DFT results

- HfAs2 (Pnma): r²SCAN Drude plasma frequency 1.55 eV, Fermi velocity v_F (rms) 4.41 ×10⁵ m/s, ρ_0 × λ 99.8 ×10⁻¹⁶ Ω m², minimum plasma energy ħω_p 1.10 eV, Drude plasma energy (maximum over directions) 1.81 eV, ρλ product along the best axis 66.2 ×10⁻¹⁶ Ω m²
- Y3Pt4In7 (C2/m): r²SCAN Drude plasma frequency 3.55 eV, Fermi velocity v_F (rms) 5.50 ×10⁵ m/s, ρ_0 × λ 22.6 ×10⁻¹⁶ Ω m², minimum plasma energy ħω_p 2.53 eV, Drude plasma energy (maximum over directions) 4.87 eV, ρλ product along the best axis 12.1 ×10⁻¹⁶ Ω m²
- FeZnGe4 (I4/mcm): r²SCAN Drude plasma frequency 2.65 eV, Fermi velocity v_F (rms) 4.64 ×10⁵ m/s, ρ_0 × λ 39.1 ×10⁻¹⁶ Ω m², minimum plasma energy ħω_p 1.64 eV, Drude plasma energy (maximum over directions) 3.95 eV, ρλ product along the best axis 20.2 ×10⁻¹⁶ Ω m²
- TiV8 (I4/mmm): r²SCAN Drude plasma frequency 4.04 eV, Fermi velocity v_F (rms) 2.84 ×10⁵ m/s, ρ_0 × λ 9.40 ×10⁻¹⁶ Ω m², minimum plasma energy ħω_p 3.49 eV, Drude plasma energy (maximum over directions) 4.96 eV, ρλ product along the best axis 6.83 ×10⁻¹⁶ Ω m²
- Zr5RhZn4 (P4/mmm): r²SCAN Drude plasma frequency 2.67 eV, Fermi velocity v_F (rms) 3.33 ×10⁵ m/s, ρ_0 × λ 24.6 ×10⁻¹⁶ Ω m², minimum plasma energy ħω_p 1.93 eV, Drude plasma energy (maximum over directions) 2.97 eV, ρλ product along the best axis 20.5 ×10⁻¹⁶ Ω m²
- tetragonal TaRu: r²SCAN Drude plasma frequency 6.92 eV, Fermi velocity v_F (rms) 5.61 ×10⁵ m/s, ρ_0 × λ 6.05 ×10⁻¹⁶ Ω m², minimum plasma energy ħω_p 6.72 eV, Drude plasma energy (maximum over directions) 7.30 eV, ρλ product along the best axis 4.87 ×10⁻¹⁶ Ω m²
- La6MgAl5 (Cmmm): r²SCAN Drude plasma frequency 2.45 eV, Fermi velocity v_F (rms) 3.60 ×10⁵ m/s, ρ_0 × λ 33.1 ×10⁻¹⁶ Ω m², minimum plasma energy ħω_p 2.31 eV, Drude plasma energy (maximum over directions) 2.58 eV, ρλ product along the best axis 31.4 ×10⁻¹⁶ Ω m²
- Nb6MnRu5 (Immm): r²SCAN Drude plasma frequency 3.18 eV, Fermi velocity v_F (rms) 2.83 ×10⁵ m/s, ρ_0 × λ 15.1 ×10⁻¹⁶ Ω m², minimum plasma energy ħω_p 2.39 eV, Drude plasma energy (maximum over directions) 3.81 eV, ρλ product along the best axis 10.7 ×10⁻¹⁶ Ω m²
- MgRhIn4 (Pmma): r²SCAN Drude plasma frequency 4.36 eV, Fermi velocity v_F (rms) 7.30 ×10⁵ m/s, ρ_0 × λ 20.5 ×10⁻¹⁶ Ω m², minimum plasma energy ħω_p 3.81 eV, Drude plasma energy (maximum over directions) 5.18 eV, ρλ product along the best axis 15.3 ×10⁻¹⁶ Ω m²
- Ce5AgSn3 (P63/mcm): r²SCAN Drude plasma frequency 1.31 eV, Fermi velocity v_F (rms) 1.68 ×10⁵ m/s, ρ_0 × λ 56.2 ×10⁻¹⁶ Ω m², minimum plasma energy ħω_p 0.93 eV, Drude plasma energy (maximum over directions) 1.84 eV, ρλ product along the best axis 28.9 ×10⁻¹⁶ Ω m²
- AgMnPtO6 (C2/c): r²SCAN Drude plasma frequency 1.29 eV, Fermi velocity v_F (rms) 1.20 ×10⁵ m/s, ρ_0 × λ 39.2 ×10⁻¹⁶ Ω m², minimum plasma energy ħω_p 1.17 eV, Drude plasma energy (maximum over directions) 1.43 eV, ρλ product along the best axis 31.8 ×10⁻¹⁶ Ω m²
- CaCoSi3 (Cmmm): r²SCAN Drude plasma frequency 4.12 eV, Fermi velocity v_F (rms) 4.67 ×10⁵ m/s, ρ_0 × λ 14.7 ×10⁻¹⁶ Ω m², minimum plasma energy ħω_p 3.10 eV, Drude plasma energy (maximum over directions) 5.06 eV, ρλ product along the best axis 10.0 ×10⁻¹⁶ Ω m²
- Ba2AuZn7 (P-4m2): r²SCAN Drude plasma frequency 4.36 eV, Fermi velocity v_F (rms) 5.13 ×10⁵ m/s, ρ_0 × λ 14.9 ×10⁻¹⁶ Ω m², minimum plasma energy ħω_p 3.69 eV, Drude plasma energy (maximum over directions) 4.66 eV, ρλ product along the best axis 12.7 ×10⁻¹⁶ Ω m²
- Pd8InGe2 (Immm): r²SCAN Drude plasma frequency 4.87 eV, Fermi velocity v_F (rms) 6.80 ×10⁵ m/s, ρ_0 × λ 15.0 ×10⁻¹⁶ Ω m², minimum plasma energy ħω_p 4.46 eV, Drude plasma energy (maximum over directions) 5.57 eV, ρλ product along the best axis 11.8 ×10⁻¹⁶ Ω m²
- V4CoGaC2 (P-6m2): r²SCAN Drude plasma frequency 1.53 eV, Fermi velocity v_F (rms) 1.52 ×10⁵ m/s, ρ_0 × λ 34.9 ×10⁻¹⁶ Ω m², minimum plasma energy ħω_p 1.10 eV, Drude plasma energy (maximum over directions) 1.71 eV, ρλ product along the best axis 28.5 ×10⁻¹⁶ Ω m²
- titanium diarsenide (Pnma): r²SCAN Drude plasma frequency 1.80 eV, Fermi velocity v_F (rms) 3.21 ×10⁵ m/s, ρ_0 × λ 53.2 ×10⁻¹⁶ Ω m², minimum plasma energy ħω_p 1.31 eV, Drude plasma energy (maximum over directions) 2.04 eV, ρλ product along the best axis 41.4 ×10⁻¹⁶ Ω m²